Q: What does r2SCAN give for CrCo6Ga5 (Cmmm)?
A: The formation energy is -0.14 eV/atom.

Task: estimate the HSE06 result for tetragonal AgGa3As2Se2 (#115).
Answer: formation energy -0.50 eV/atom

Task: estimate the r2SCAN result for V2MnB2 (P4/mbm).
Answer: formation energy -0.69 eV/atom

Task: estimate the r2SCAN result for rhombohedral intermetallic V8Rh (#148).
Answer: formation energy -0.19 eV/atom

Q: What does PBEsol give for tetragonal Cu2ZnGeTe4 (#121)?
A: The formation energy is -0.14 eV/atom.

Q: What does r²SCAN+rVV10 give for Ca2GeSe2S2 (Ama2)?
A: The formation energy is -1.52 eV/atom.

Task: estimate the r2SCAN result for tetragonal barium copper selenide BaCu2Se2 (#139).
Answer: formation energy -1.02 eV/atom

Task: estimate the r²SCAN+rVV10 result for orthorhombic scandium palladium germanide Sc3Pd4Ge4 (#71).
Answer: formation energy -0.88 eV/atom